First-principles data

Within r²SCAN+rVV10, a slab model of the monoclinic Hf0.5Zr0.5O2 (110) surface (P21/c, free-standing, 16 cation layers) (clean surfaces, Hf and Zr occupying alternate lattice planes) (remark: not checked against measurements; the k-mesh can miss a band edge) is found to have an EA (bulk band edge, higher-vacuum-level surface) of 1.92 eV and an electron affinity χ of the lower-E_vac face, referenced to the bulk conduction band minimum of 1.75 eV.